Q: What does r²SCAN+U give for FeWO4 (P-1)?
A: The G is 60 GPa and the Young's modulus E is 159 GPa.

Q: What does DFT-r2SCAN give for the Mn-Co-Ga compound MnCo2Ga3 (P4/mmm)?
A: The G is 64 GPa and the Young's modulus E is 164 GPa.

Task: estimate the r²SCAN+D4 result for zirconium silicon telluride (P4/nmm).
Answer: G 41 GPa and Young's modulus E 95 GPa

Q: What does DFT-r2SCAN give for the strontium praseodymium manganese oxide Sr3PrMn2O8 (Amm2)?
A: The G is 80 GPa and the Young's modulus E is 204 GPa.

Task: estimate the r²SCAN+rVV10 result for germanium ditelluride (P21/c).
Answer: G 8 GPa and Young's modulus E 19 GPa

Task: estimate the DFT-r2SCAN result for Ta11W5 (Pm).
Answer: G 65 GPa and Young's modulus E 177 GPa

Q: What does DFT-r2SCAN give for barium cerium(IV) phosphate (C2/m)?
A: The G is 22 GPa and the Young's modulus E is 55 GPa.

Task: estimate the DFT-r2SCAN result for Sr4GaSi3 (Amm2).
Answer: G 34 GPa and Young's modulus E 80 GPa

Task: estimate the r²SCAN+U+rVV10 result for TiK2HF7 (P21/m).
Answer: G 12 GPa and Young's modulus E 31 GPa

Task: estimate the DFT-r2SCAN result for the iron germanide Fe7Ge3 (C2/m).
Answer: G 53 GPa and Young's modulus E 142 GPa

Q: What does DFT-r2SCAN give for Na3LiWO5 (P-1)?
A: The G is 47 GPa and the Young's modulus E is 114 GPa.

Task: estimate the DFT-r2SCAN result for the Mg-Zr-Cd compound MgZr2Cd (P4mm).
Answer: G 34 GPa and Young's modulus E 89 GPa

Q: What does r²SCAN+rVV10 give for YCd4 (I4/m)?
A: The G is 15 GPa and the Young's modulus E is 42 GPa.

Task: estimate the r²SCAN+rVV10 result for NaCl-type barium selenide.
Answer: G 24 GPa and Young's modulus E 59 GPa

Q: What does DFT-r2SCAN give for kesterite ZnCu2GeTe4?
A: The G is 27 GPa and the Young's modulus E is 69 GPa.

Task: estimate the DFT-r2SCAN result for the Pt-In compound Pt2In3 (P-3m1).
Answer: G 47 GPa and Young's modulus E 126 GPa

Q: What does DFT-r2SCAN give for CaGe4O9 (C2)?
A: The G is 55 GPa and the Young's modulus E is 145 GPa.

Task: estimate the DFT-r2SCAN result for the barium protactinium oxide Ba2PaO4 (Pbam).
Answer: G 44 GPa and Young's modulus E 113 GPa

Task: estimate the DFT-r2SCAN result for the terbium selenide Tb4Se5 (I4/m).
Answer: G 41 GPa and Young's modulus E 102 GPa

Task: estimate the DFT-r2SCAN result for the W-Ru-Ga compound WRu4Ga3 (R-3m).
Answer: G 108 GPa and Young's modulus E 284 GPa

Q: What does DFT-r2SCAN give for B2 AlSc?
A: The G is 47 GPa and the Young's modulus E is 118 GPa.

Task: estimate the DFT-r2SCAN result for Sr2YTaO6 (P21/c).
Answer: G 80 GPa and Young's modulus E 203 GPa

Task: estimate the r²SCAN+rVV10 result for C6O2N4F6 (P21/c).
Answer: G 7 GPa and Young's modulus E 17 GPa

Q: What does DFT-r2SCAN give for NaSc3Se4 (R-3m)?
A: The G is 35 GPa and the Young's modulus E is 89 GPa.

Task: estimate the r²SCAN+rVV10 result for Zn4TeSe3 (R3m).
Answer: G 28 GPa and Young's modulus E 74 GPa

Q: What does DFT-r2SCAN give for the scandium niobium nitride Sc4NbN5 (I4/m)?
A: The G is 179 GPa and the Young's modulus E is 430 GPa.

Task: estimate the DFT-r2SCAN result for the titanium rhodium silicide Ti4Rh7Si6 (Im-3m).
Answer: G 99 GPa and Young's modulus E 256 GPa

Q: What does DFT-r2SCAN give for Sc5Ga2Bi (I4/mcm)?
A: The G is 43 GPa and the Young's modulus E is 109 GPa.

Q: What does DFT-r2SCAN give for X1-erbium monosilicate?
A: The G is 60 GPa and the Young's modulus E is 160 GPa.

Task: estimate the DFT-PBEsol result for the scandium nickel silicide ScNi2Si3 (I4/mmm).
Answer: G 77 GPa and Young's modulus E 197 GPa

Q: What does DFT-r2SCAN give for the calcium zinc oxide Ca4ZnO5 (I4)?
A: The G is 70 GPa and the Young's modulus E is 174 GPa.

Q: What does DFT-r2SCAN give for Sn3SbTe2 (Pnma)?
A: The G is 21 GPa and the Young's modulus E is 54 GPa.